Computed values

Q: What does HSE06 give for NaEuAg2Cu2Ge4 (space group C222) (remark: doubtful)?
A: The spin polarisation near the Fermi level is 1.51 %.

Task: estimate the PET-OMat-S (machine-learned potential) result for Nb7Mn (space group I4/mmm) (remark: without LO-TO splitting).
Answer: highest zone-center phonon 233 cm⁻¹